Task: estimate the LDA result for La3LuTe2SeS (Pm).
Answer: density of states within about 0.2 eV of the Fermi level 0.420 states/eV per atom

Task: estimate the r2SCAN result for Ti₅Pb (Cmmm) ((001)-plane biaxial strain: -0.5%).
Answer: density of states within about 0.2 eV of the Fermi level 1.141 states/eV per atom, energy relative to the unstrained cell 0.579 meV/atom and mean in-plane stress, positive in tension -0.599 GPa

Q: What does SOGGA give for V₃Co₄Si (Pmmm)?
A: The density of states within about 0.2 eV of the Fermi level is 0.916 states/eV per atom, the spin polarisation near the Fermi level is 60.20 % and the largest spin moment on one atom is 1.314 μB.

Task: estimate the r2SCAN result for Zr3S4Te2 (P3m1).
Answer: density of states within about 0.2 eV of the Fermi level 0.205 states/eV per atom

Task: estimate the LDA result for V2CSb (P63/mmc).
Answer: density of states within about 0.2 eV of the Fermi level 1.020 states/eV per atom

Q: What does revTPSS give for Co₃Sb (Pm3̄m)?
A: The density of states within about 0.2 eV of the Fermi level is 0.876 states/eV per atom and the mean Fermi velocity is 1.520 10⁵ m/s.

Q: What does r2SCAN+rVV10 give for YSc₂InN (P4/mmm) ((100)-plane biaxial strain: -1.5%)?
A: The density of states within about 0.2 eV of the Fermi level is 0.458 states/eV per atom.

Task: estimate the optB86b-vdW result for Ru3Co4Sn2 (P-3m1) (remark: not the ground state).
Answer: density of states within about 0.2 eV of the Fermi level 1.313 states/eV per atom, spin polarisation near the Fermi level -18.29 % and largest spin moment on one atom 1.263 μB

Task: estimate the LDA result for PdO2F (C2221).
Answer: density of states within about 0.2 eV of the Fermi level 0.484 states/eV per atom

Q: What does r2SCAN give for Sn5Pb3Si2 (Imm2) (-1.5% biaxial strain in the (010) plane)?
A: The density of states within about 0.2 eV of the Fermi level is 0.119 states/eV per atom, the energy relative to the unstrained cell is 3.731 meV/atom and the mean in-plane stress, positive in tension is -1.177 GPa.

Task: estimate the HLE17 result for Hf2Ti2In (Pmmm).
Answer: density of states within about 0.2 eV of the Fermi level 1.360 states/eV per atom

Task: estimate the WC result for InGaNSb (P3m1) (remark: doubtful: the k-mesh, or the interpolation on it, may be too coarse).
Answer: density of states within about 0.2 eV of the Fermi level 0.273 states/eV per atom